Calculated properties

1. transition structure for formation of TaH$_4$Br and SiH$_3$Br via gas-phase ligand exchange of TaH$_3$Br$_2$ with SiH$_4$, along the singlet reaction coordinate: ωB97X-D3(BJ) Si-Br distance (forming bond) 2.53 Å, Si-Br Mayer bond order (forming bond) 0.64
2. 2H-AlN, ($\mathrm{V_{Al}}$–$\mathrm{Y_{Al}}$) defect complex, charge -1, spin 1, about Cs symmetry, nucleus: Al with 4 N at 1.86 to 1.90 Å, 1.86 Å from the atom with the most spin, mean of 2 alike: PBEsol on HSE06 geometries (remark: the sign means little, as η is near 1) quadrupole coupling eQVzz/h of ²⁷Al -3.50 MHz
3. amorphous InGaZnO_x (In/Ga/Zn molar ratio 2/3/1), O atom (bonded to 4 In; 3.43 Å from the defect) at interstitial H (charge -1; as a hydroxyl; nearest metals In at 2.6 Å, In at 2.7 Å, In at 2.7 Å, In at 2.8 Å and In at 2.9 Å): r2SCAN (remark: such values missed their lab check; a learned potential made the glass; it may ionize in a larger cell; metals trap two of the electrons, and in HSE06 such forms are almost never as stable as charge +1; includes a lasting rearrangement of the glass) quadrupole coupling C_Q of ¹⁷O -1.69 MHz, field-gradient asymmetry η 0.27
4. Zn segregant at the Σ11 (332)[1-10] STGB in fcc Cu, area per solute atom of 1.20 nm²: RPBE (remark: the same calculation in r2SCAN missed its lab check) segregation energy from a substitutional site in bulk Cu (negative if bound) (most stable site) -0.12 eV
5. OOH adsorbed on Ru(0001) precovered with 3.1 Me-amd per nm², 1.59 nm² cell, Me-amd: N,N'-dimethylacetamidinate: RPBE//rev-vdW-DF2 (remark: the same calculation in rev-vdW-DF2 missed its lab check on clean surfaces; an adsorbed state may be short-lived) formation energy (against H2O(g) and H2(g)) 3.92 eV
6. zinc-blende AlAs, $\mathrm{Al_{As}}$, spin magnetic moments of 3 and 2 μB in charge states +1 and 0, respectively: HISS (remark: such values missed their lab check) relaxation energy (charge +1, from the geometry of charge 0) 0.33 eV, Huang Rhys factor (charge +1, from the geometry of charge 0) 13, effective phonon energy (charge +1, along the +1/0 configuration coordinate) 24 meV, relaxation energy (charge 0, from the geometry of charge +1) 0.36 eV, Huang Rhys factor (charge 0, from the geometry of charge +1) 13, effective phonon energy (charge 0, along the +1/0 configuration coordinate) 26 meV
7. F segregated at the Σ5 (310)[001] symmetric tilt grain boundary in fcc Al, area per solute atom of 1.01 nm²: r2SCAN (remark: only its sign was checked against measurements) Rice-Wang change in the work of separation per solute atom (negative if embrittling) (solute left where the cleavage finds it) -1.17 eV, change in the work of separation per area (solute left where the cleavage finds it) -0.19 J/m²
8. bixbyite In2O3 [Ia-3], vanadium (V, which isn't a vacancy) on In's site, charge +1, spin 1/2, on the In site with 6 O at a mean 2.19 Å, about C2 symmetry, nucleus: In with 6 O at 2.11 to 2.26 Å, 3.83 Å from the atom with the most spin, mean of 2 alike: DD-PBE0 on HSE06 geometries quadrupole coupling eQVzz/h of ¹¹⁵In -153 MHz, net spin on the atom (in its Voronoi cell) 0.001 electrons
9. amorphous In-Zn oxide (In:Zn = 1:2), Zn atom (bonded to 4 O; 3.94 Å from the defect) at an O vacancy holding two H (charge 0; as two H on metals; the missing O was bonded to 2 In and 1 Zn; nearest metals Zn at 1.8 Å, In at 1.9 Å, In at 2.4 Å, In at 3.1 Å and Zn at 3.6 Å): HSE06 on r2SCAN geometries (remark: such values missed their lab check; a learned potential made the glass; the sign means little, as η is near 1) quadrupole coupling C_Q of ⁶⁷Zn -26.2 MHz
10. Si-terminated HfSi(210) slab (bulk axes b < c < a) with adsorbed cyclic C(CH$_3$)(SiCl$_3$)CHCHCHCH: detailed balance with unit sticking on rev-vdW-DF2 (remark: this method missed its lab check on binding energies) log10 of the desorption rate constant in s⁻¹ (200 °C) 6.1, log10 of the desorption rate constant in s⁻¹ (300 °C) 8.3, log10 of the desorption rate constant in s⁻¹ (400 °C) 9.8
11. a 5-atom Sn cluster on Si(111), with one H on each top Si atom, lowest form found, unreacted with the surface: rev-vdW-DF2 (remark: the same calculation in r2SCAN+rVV10 missed its lab check; includes a change of depth between the clusters; rests on an intact structure that is metastable against reacting with the surface) energy to split into adsorbed clusters of 3 and 2 atoms 3.15 eV
12. InGaZnO$_4$ (amorphous, quench rate = 3 K/ps), O atom (bonded to 2 In and 2 Zn; 3.73 Å from the defect) at an O vacancy with one H 2.2 Å away (charge -1; as H on metal; the missing O was bonded to 2 Ga and 1 Zn; the metals nearest to the vacant site are Ga at 1.6 Å, Ga at 1.6 Å, Zn at 2.1 Å, Ga at 3.2 Å and Zn at 3.4 Å): LAK on r2SCAN geometries (remark: such values missed their lab check; a learned potential made the glass; metals trap two of the electrons, and in HSE06 such forms are almost never as stable as charge +1) quadrupole coupling C_Q of ¹⁷O -1.45 MHz